Nb2S9 [P-1] / r2SCAN+rVV10 / formation energy -0.78 eV/atom
ordered Na0.5Li0.5Ta0.5Nb0.5Te2 [C2/m, no. 12] / PET-MAD-S 1.6 (machine-learned potential) / formation energy -0.73 eV/atom
ordered Cd0.5Zn0.5Se0.75Te0.25 [Pm, no. 6] / PET-OMat-S+D3(BJ) (machine-learned potential) / formation energy -0.53 eV/atom
Co3Ge2Ru5Si6 [P4mm, no. 99] / r²SCAN (remark: doubtful) / formation energy -0.40 eV/atom
Hf5In3 intermetallic [P4/mmm, no. 123] / BEEF-vdW (remark: doubtful: it includes the strain energy of another functional's geometry) / formation energy -0.12 eV/atom
BaBi5 intermetallic [Immm, no. 71] / GGA-PBEsol (remark: doubtful: it relaxed to a cell whose proportions differ from the given one's by over 8%) / formation energy -0.33 eV/atom
calcium indium gallium fluoride CaInGaF6 [P312, no. 149] / GGA-PBEsol / formation energy -2.82 eV/atom
ordered In0.4Ga0.6As0.4Sb0.6 [Imm2, no. 44] / r2SCAN+D3(BJ)-ATM+SOC (remark: doubtful: it includes the strain energy of another functional's geometry) / formation energy -0.25 eV/atom
zirconium aluminum indium nitride Zr12AlIn5N6 [P-62m, no. 189] / PET-OMat-S (machine-learned potential) / formation energy -1.12 eV/atom
Cs2IBr3F2 [I4mm] / r²SCAN / formation energy -1.61 eV/atom
Nb2Pt2S6TeSe [Cm] / BEEF-vdW / formation energy -0.57 eV/atom
silver tin arsenide AgSn2As3 [Cc, no. 9] / SG4 (remark: doubtful: it includes the strain energy of another functional's geometry) / formation energy 0.04 eV/atom
Cu4Zn2Ge2S4Te3Se [P1] / HSE / formation energy -0.44 eV/atom
ordered In0.5Al0.5P0.5Sb0.5 [P3m1, no. 156] / DFT-LDA (remark: doubtful: it includes the strain energy of another functional's geometry) / formation energy -0.16 eV/atom
Mg5In6Al intermetallic [Immm, no. 71] / BEEF-vdW (remark: doubtful: it includes the strain energy of another functional's geometry) / formation energy -0.01 eV/atom
Nb4VRu intermetallic [P4/mmm, no. 123] / HSE (remark: doubtful: it includes the strain energy of another functional's geometry) / formation energy -0.18 eV/atom
AgCu8 intermetallic [R-3, no. 148] / r2SCAN+SOC (remark: doubtful: it includes the strain energy of another functional's geometry) / formation energy 0.06 eV/atom
ordered PdTeSe0.5S0.5 [P3m1, no. 156], sheet, number of layers: 1 / PET-OMAD-S (machine-learned potential) (remark: doubtful: it includes the strain energy of another functional's geometry) / formation energy -0.21 eV/atom
Mg3O5SeZn3 [R32, no. 155] / r²SCAN / formation energy -1.91 eV/atom
TiMnRhGe [F-43m] / r²SCAN / formation energy -0.54 eV/atom
Co2Pt3Cu3 intermetallic [R3m, no. 160] / GAM (remark: doubtful: it includes the strain energy of another functional's geometry) / formation energy 0.13 eV/atom
CaCuO6ScSr [F-43m, no. 216] / r²SCAN / formation energy -2.28 eV/atom
PbSnO3 [R3c] / HSE / formation energy -1.42 eV/atom
tungsten ruthenium boride WRuB4 [P-6m2, no. 187] / HSE (remark: doubtful: it includes the strain energy of another functional's geometry) / formation energy -0.33 eV/atom
Si4Se3S [P1] / rev-vdW-DF2 / formation energy -0.31 eV/atom
ordered NbPtS2Te1.5Se0.5 [P1, no. 1] / r2SCAN+D3(BJ) / formation energy -0.65 eV/atom
La5Lu3O28Si8 [P1, no. 1] / SevenNet-0 (machine-learned potential) / formation energy -3.23 eV/atom
Cd2SSe2Zn [P3m1, no. 156] / HSE / formation energy -0.80 eV/atom
tantalum titanium carbide Ta3Ti2C5 [R-3m, no. 166] / GGA-PBEsol / formation energy -0.80 eV/atom
titanium cobalt nickel silicide Ti4Co3NiSi4 [Pm, no. 6] / OFR2 (remark: doubtful: it includes the strain energy of another functional's geometry) / formation energy -0.81 eV/atom
CsO8RbSe2Sr [R3m, no. 160] / GGA-PBEsol / formation energy -1.61 eV/atom
ruthenium silicide Ru2Si [C2/m, no. 12] / r²SCAN / formation energy -0.38 eV/atom